Calculated properties

formula; system; method; remark; result; experimental value
(100) surface of silicon, initially bare with p(2×2) buckled dimers, after addition of 13.5 fluorine atoms per square nanometer; one impact of a neutral 50 eV Ar atom, incident at 75° from the normal, on a line that passes 1.42 Å from F 0.9 Å above the top and 1.69 Å from F 0.3 Å above the top, slab at 0 K, at the moment of the greatest force on the projectile; HSE06 on r2SCAN geometries; "not checked against measurements; one trajectory, not a mean"; potential energy relative to the slab at rest and the projectile at infinity 4.17 eV; -
clean W(110); "reaction MoOCl4 → MoOCl3* + Cl* at a full inhibitor layer of bis(dimethylamino)dimethylsilane (bound by SiMe2(NMe2)2 → SiC4H12N* + C2H6N*; 1.3 per nm²), 1.48 nm² surface unit cell, gas-phase pressure of 10 Pa"; transition-state theory on r2SCAN+rVV10; "not checked against measurements; from a constrained structure, not a true saddle; with estimated vibrations"; log10 of the reactive sticking probability at 400 °C 0.0; -
a (001) superlattice of rutile TiO2 and GeO2; 1 and 1 cation planes in turn, stress-free, space group Cmmm, the ideal rutile cell's axes a ≤ b; PBEsol on r2SCAN+rVV10 geometries; this method missed its lab check; "optical dielectric constant ε_opt (E ∥ a) 5.53; electronic dielectric constant ε∞ along b 5.53; cc component of the high-frequency dielectric tensor ε∞ 6.76"; -
gas-phase H₂ activation by Ru(C₆H₆) through oxidative addition to yield RuH₂(C₆H₆); -; ωB97X-V; -; Hirshfeld charge q_Ru in reactant 1 0.20 e; -
V_Ga point defect in a suspended GaS monolayer; -; r2SCAN+rVV10 with spin–orbit coupling; such values missed their lab check; "(2+/+) defect level above the top of the valence band -0.88 eV; (2+/+) defect level below the bottom of the conduction band 3.68 eV; charge-state transition energy E(+2/+1) on the absolute vacuum scale -7.37 eV; (-/2-) defect level above the top of the valence band 3.16 eV; (-/2-) defect level below the bottom of the conduction band -0.36 eV; charge-state transition energy E(-1/-2) on the absolute vacuum scale -3.33 eV"; -
wurtzite GaN with Dy on 25% of the cation sites; stress-free, one quasi-random Ga36Dy12N48 cell, uniform polarization reversal through the layered hexagonal structure; HSE06 on r2SCAN+rVV10 geometries; not checked against measurements; ferroelectric switching energy barrier 326.1 meV per formula unit; -
bare, unpassivated (100) TiN; "C atom (in C2H6N; bonded to 3 H and N; one of 2 alike) of the adsorbed product of the step SiMe3(NMe2) → SiMe3* + NMe2*, adsorbed at an areal density of 0.86/nm²"; r2SCAN ΔSCF on r2SCAN+rVV10 geometries; "not checked against measurements; the product may have lower forms; the hole is probably overscreened in this small cell"; "C 1s BE shift from C attached to 3 H and one N in TMSDMA vapor, after addition of the adsorbate-free substrate's work function -2.19 eV; final-state term of ΔEB(C 1s) relative to C bonded to 3 H and N in gaseous (CH3)3SiN(CH3)2 (adsorbate-free work function φ added to the surface EB) -2.14 eV"; -
cell of 16 MgO formula units in the NaCl structure with 1 Be substituting for Mg; (111) film coherently strained by -1% in plane, Cm space group; r2SCAN+rVV10; not checked against measurements; "strain energy with respect to the stress-free structure 2.9 meV per formula unit; mean biaxial stress (negative if compressive) -3.2 GPa"; -
isolated neutral Fe–Te atom pair; lowest state identified, atoms colliding head-on, vs. initial relative kinetic energy; scalar-relativistic MP2; not checked against measurements; minimum interatomic separation R_min in a collision at 3000 eV 0.4443 Å; -
the gas-phase reaction Al(dmap)(CH3)2 → Al(CH3N(CH3)CH2CH(CH2)O)(CH3) + CH4; dmap: 1-dimethylamino-2-propoxide; ωB97M(2)//PBE0-D3(BJ); not checked against measurements; molar reaction enthalpy at 298 K 113.5 kJ/mol; -
amorphous In-Ga-Zn-O (In:Ga:Zn = 1:2:1); "O atom (neighbours Ga at 1.91 Å (which has 4 O), Ga at 1.94 Å (4 O), In at 2.27 Å (6 O), In at 2.32 Å (5 O); 3.5 Å from the defect) at an O vacancy (charge +1; the missing O was bonded to 1 In, 1 Ga and 1 Zn; nearest metals Ga at 1.9 Å, Zn at 2.0 Å, In at 2.6 Å, In at 3.1 Å and Ga at 3.4 Å)"; HSE06 on r2SCAN geometries; "a learned potential made the glass; this form is never the stable one in HSE06"; "l = 0 component of the spin population in the atom's PAW augmentation sphere 0.009 electrons; p contribution to the atom's net spin in its projector augmented-wave (PAW) sphere 0.051 electrons"; -
NHN* dissociation to N₂* + H* at the (111) surface of copper; -; rev-vdW-DF2; not checked against measurements; surface reaction energy ΔE, each adsorbate in its own cell -1.45 eV; -
gas-phase reaction Hf(N(CH3)2)3Cp + Si(OH)(NH2)3 → Hf(OSi(NH2)3)(N(CH3)2)3 + CpH; "second reactant: a molecular model of a silanol on nitride; surface modeled: silicon nitride"; transition-state theory with Eckart tunneling on ωB97M-V//ωB97X-D3(BJ); "not checked against measurements; another of the model's groups binds in the highest saddle, which may lie too low"; "log₁₀ reaction probability per collision (100 °C, high-pressure limit) -10.5; log₁₀ reaction probability per collision (200 °C, high-pressure limit) -10.1; log₁₀ reaction probability per collision (300 °C, high-pressure limit) -9.7; log₁₀ reaction probability per collision (400 °C, high-pressure limit) -9.5"; -
c-diindium trioxide; interstitial N atom, most stable geometry for each charge state; HSE06 hybrid DFT; "the supercell may bias an open shell's anisotropy; not checked against measurements"; "(dE_f/dε_∥)_min over orientations, (001) biaxial strain, tension positive, q = +2, EF = E_VBM -234 meV/%; biaxial strain coefficient of the defect formation energy ((001) plane, tensile positive), highest value over all orientations, charge state +2, Fermi energy at the valence-band edge -44 meV/%; minimum ∂E_form/∂ε over orientations, uniaxial tension along [110] with lateral relaxation, charge state +2, Fermi level at Ev -88 meV/%; max ∂E_form/∂ε for [110] uniaxial stress, tension positive, maximum taken over orientations, charge state q = +2, εF = VBM 13 meV/%"; -
(101) face of alpha-cristobalite SiO₂ carrying 4.9 hydroxyls per square nanometre as single silanols; "C atom (in C12H34N4Zr; bonded to 3 H and C; C-C 1.53 Å; one of 3 alike) of reacted Zr(NEtMe)4 (turned into C12H34N4Zr (with H2 from the slab, on O)), adsorbed at an areal density of 0.61/nm²"; r2SCAN ΔSCF on r2SCAN+rVV10 geometries; "its lab check passed, but had no case like this; other products may be lower"; C 1s core ionization energy (relative to the vacuum level of the surface with no adsorbate, calibrated using one experimental peak) 291.06 eV; -
3C-carborundum; Ga atom occupying a C lattice site; G0W0@r2SCAN + r2SCAN relaxation energies; "not converged with the cell's size; not checked against measurements"; (0/-) defect level above the top of the valence band 1.81 eV; SiC (3C, F-43m): defect level above the valence band 0.34 eV (for Ga, acceptor)
Cu substituting for Ta in amorphous TaN; averaged over sites; RPBE on r2SCAN geometries; "not checked against measurements; a learned potential made the glass; some hops differ from the host atom's; only 1 site gave a value; sites were chosen for an easy hop of the host's atom"; dopant–vacancy pair binding energy, adjacent Ta vacancy, positive if attractive 0.12 eV; -
amorphous In-Ga-Zn-O (In:Ga:Zn = 4:2:3); "O atom (bonded to 4 Zn; 3.81 Å from the defect) at an O vacancy (charge +2; the missing O was bonded to 1 In, 1 Ga and 2 Zn; nearest metals Zn at 2.3 Å, Zn at 2.3 Å, Ga at 2.9 Å, Ga at 3.2 Å and In at 3.7 Å)"; HSE06 on r2SCAN geometries; "such values missed their lab check; a learned potential made the glass; includes a lasting rearrangement of the glass"; ¹⁷O quadrupole coupling constant (C_Q) 1.41 MHz; -
N on O's site in amorphous In-Ga oxide (In:Ga = 1:1); at an O site originally bonded to Ga at 1.98 Å, Ga at 2.04 Å, In at 2.16 Å, In at 2.54 Å; HSE06 (relaxed in HSE06); "a learned potential made the glass; not checked against measurements, and a related check on crystals missed; one site in one model"; "ΔE_rxn of O vacancy filling (½N₂ reference, charge 0 → -1, EF = EC, negative when favored) -0.51 eV; ΔE_rxn of O vacancy filling (½N₂ reference, charge +2 → -1, EF = EC, negative when favored) -0.81 eV"; -
gaseous SiF3(dmae); name: (2-dimethylaminoethoxy)trifluorosilane; ωB97X-D3(BJ); -; "centre-to-ligand Si–F distance 1.609 Å; interatomic distance d(Si-O) 1.644 Å; interatomic distance d(Si-N) 2.193 Å; θ_min(F–Si–F) 97 deg; maximum F-Si-F angle 114 deg; narrowest F–Si–N angle 83 deg"; -
SiBr₃N(CH₃)₂* → N(CH₃)₂* + SiBr₃* on the Si-terminated (101̄1) surface of hexagonal MoSi₂; -; r2SCAN+rVV10//rev-vdW-DF2; "not checked against measurements; the surface itself rearranges"; surface reaction energy ΔE, each adsorbate in its own cell -0.80 eV; -
freestanding ZrO₂ membrane with (011) faces and 7 cation layers, derived from the antipolar orthorhombic Pbca polymorph; indexing cell: 10.1 × 5.3 × 5.1 Å, adsorbates: none; r2SCAN+rVV10; not checked against measurements; "mean cation Bader charge QB in cation layer 1 from the surface, averaged over the upper and lower faces 2.58 e; mean cation Bader charge QB in cation layer 2 from the surface, averaged over the upper and lower faces 2.65 e; mean cation Bader charge QB in cation layer 3 from the surface, averaged over the upper and lower faces 2.68 e; mean cation Bader charge QB in cation layer 4 from the surface, averaged over the upper and lower faces 2.68 e"; -
gas-phase dissociative ionization e⁻ + AlMe(SMe) → AlMe⁺ + SMe + 2 e⁻; -; r2SCAN-D4//ωB97X-D3(BJ); not checked against measurements; 0 K thermochemical threshold energy 10.13 eV; -
aqueous hydrolysis step [GeF(OH)₄]⁻ + H₂O → [GeF(OH)₅]²⁻ + H⁺; -; r2SCAN-D4/SMD//B3LYP-D4 with 12 explicit outer waters; "the same calculation in ωB97M-V/SMD missed its lab check; the method's mean absolute error on like measurements is 2.6 log units"; acid ionization constant (pK_a) at 25 °C 8.6; -